Simulation summary

amorphous SiO2 with 4.1 OH/nm², reaction O-H* + Sn(NMe2)4 → O-Sn(NMe2)3* + HNMe2 (first ligand exchange), 1.45 nm² supercell
functional: ωB97M-V//r2SCAN+rVV10
remark: not checked against measurements; one patch of a glass that a learned potential made
pre-reaction adsorption energy, negative when bound: -1.49 eV
energy of reaction between isolated reactants and isolated products: -1.53 eV
E_rxn at the most stable site found (separated products vs. separated reactants): -1.61 eV
product-complex energy relative to the separated reactants (products adsorbed, not yet desorbed): -1.97 eV
E_des of the gaseous product: 0.44 eV

C54 TiSi2(001) / fcc Rh(111) junction, listed from the bottom up, matched at 1:3 surface cells, strained by up to 1.3%, close-packed rows parallel, with a the shortest axis and c the longest
functional: r2SCAN + Landauer transport
remark: this method missed its lab check on sharp joins of pure metals; an idealized interface; it has moments that may be an artifact
AR: 1.35 fΩ m²
average interface reflection coefficient for electrons coming from the TiSi2 below: 26.8 %
⟨R⟩ for electrons impinging from the top Rh lead: 81.7 %
G/A (Landauer): 0.4008 ×10¹⁵ S/m²

splitting of surface-bound SiO into adsorbed oxygen and silicon atoms on Si-terminated tetragonal WSi2(112)
functional: harmonic transition-state theory on r2SCAN+rVV10//rev-vdW-DF2
remark: the same calculation in rev-vdW-DF2 missed its lab check on barriers; the surface itself rearranges
log10 of the reverse reaction rate per site in s⁻¹ at unit coverages and 300 °C: 9.2

a shorted capacitor of tetragonal (P4mm) PbTiO3 (001) between Pt(001) electrodes, 16 cation planes thick, ending in TiO2 below and PbO above, fcc Pt strained to fit the film, abrupt single-domain model
functional: r2SCAN+rVV10
remark: not checked against measurements
areal energy difference ΔE/A (polarised up minus polarised down): -1.07 J/m2
top-electrode voltage needed to cancel the built-in energy bias between the two polarities, to first order: 0.65 V